DFT results

crystal & system & method & remark & result \\
\hline
N vacancy with added 2 H near the interface of pseudomorphic Al0.25Ga0.75N on GaN(0001) & 1.0 Å into the Al0.25Ga0.75N from interface 1, the Ga face, (0001), of GaN against Al0.25Ga0.75N & HSE & one site in one model; this method missed its lab check & isotropic Ga-69 hyperfine coupling of the atom with the most spin (charge state 0) 1051.0 MHz \\
an As vacancy near the interface of HfO2 on Ga-terminated GaAs(001) & 7.6 Å into the GaAs from interface 1, the upper cation-terminated (001) face of GaAs against HfO2, at a site bonded to 4 Ga & HSE & one site in one model; this method missed its lab check & isotropic Ga-69 hyperfine coupling of the atom with the most spin (charge state +2) 187.9 MHz \\
O on As's site near the interface of Al2O3 on As-terminated In0.5Ga0.5As(001) & 7.3 Å into the In0.5Ga0.5As from interface 1, the upper As-terminated (001) face of In0.5Ga0.5As against Al2O3, at a site bonded to 2 Ga + 2 In & HSE & one site in one model; this method missed its lab check & isotropic Ga-69 hyperfine coupling of the atom with the most spin (charge state 0) 1452.8 MHz \\
interstitial H near the interface of non-crystalline SiO$_2$ on β-Ga$_2$O$_3$(010) & depth of 1.6 Å in amorphous SiO$_2$ from interface 2, 1 O neighbor(s) in charge state +1, 1 Ga neighbor(s) in charge state -1 & HSE & one site in one model; the H stays a proton, with its electrons on the stack's own atoms; this method missed its lab check & isotropic Ga-69 hyperfine coupling of the atom with the most spin (charge state 0) 3278.5 MHz \\